With r2SCAN shifted to the HSE06 gap, we obtain for γ-TeO2 [P212121] a direct absorption edge (α = 1 μm⁻¹) of 4.47 eV, a calculated optical absorption onset relative to Eg of 0.22 eV, a direct absorption edge (α = 10 μm⁻¹) of 4.72 eV, a direct optical absorption coefficient α at λ = 589 nm of 0.00 per μm and a limiting efficiency of a 0.5-micrometre-thick solar cell based on the direct absorption spectrum of 0.0 %.